DFT results

r2SCAN gives AlZnPdHf (F-43m, no. 216) a N(E_F) of 0.31 per eV per atom.